{"formula": "(2×1) phase of Br-covered Si(001)", "case": "neutral N atom on Si's site, 2.36 nm² surface cell", "xc": "RPBE//r²SCAN+rVV10", "remark": "r2SCAN+rVV10 missed its lab check; includes a rearrangement of the surface; the dopant has lost some of that site's bonds", "E(layer 2) − E(layer 9) [eV]": -0.68}
{"formula": "clean Si(001)-(2×1) under +1.5% biaxial strain", "case": "neutral S atom on Si's site, 2.44 nm² surface cell", "xc": "HSE06-D3(BJ)//r²SCAN+rVV10", "remark": "r2SCAN+rVV10 missed its lab check; includes a rearrangement of the surface; its electronic state is in doubt; may include the trapping of the dopant's carrier; the reference's carrier lies at the surface, so it depends on that one's depth", "E(layer 2) − E(layer 9) [eV]": -1.26, "E_seg(9→3), inter-row site, negative = favourable [eV]": -0.32, "segregation energy from layer 9 to layer 4 (beneath a dimer row), negative if favorable [eV]": -1.73}
{"formula": "clean Si(001)-2×1, with its top layer of Ge", "case": "neutral Bi atom on Si's site, 2.36 nm² cell", "xc": "RPBE//r²SCAN+rVV10", "remark": "r2SCAN+rVV10 missed its lab check; may include the trapping of the dopant's carrier; the reference's carrier lies at the surface, so it depends on that one's depth", "E(layer 2) − E(layer 9) [eV]": -0.97, "E_seg(9→3), inter-row site, negative = favourable [eV]": -0.46, "third-layer segregation energy under a dimer row, referenced to the ninth layer, negative if favourable [eV]": -0.25, "segregation energy from the ninth to the fourth atomic layer (between the dimer rows), negative if favourable [eV]": -0.39, "segregation energy from layer 9 to layer 4 (beneath a dimer row), negative if favorable [eV]": -0.22, "segregation energy from the ninth to the sixth atomic layer, negative if favourable [eV]": -0.14}